DFT results

With r2SCAN+rVV10, we obtain for the reaction RuCpEt(CO)2 → Ru(C5H5)Et(CO)* + CO* (RuCpEt(CO)2 = dicarbonyl(cyclopentadienyl)(ethyl)ruthenium) at a full inhibitor layer of butanethiol (bound by BuSH → C4H9S* + ½ H2; 6.1 per nm²), less one molecule per cell, on clean (111) surface of copper (1.48 nm² surface unit cell) a reacting Ru-C distance at the transition state of 2.81 Å and a reacting C-Cu distance at the transition state of 3.29 Å.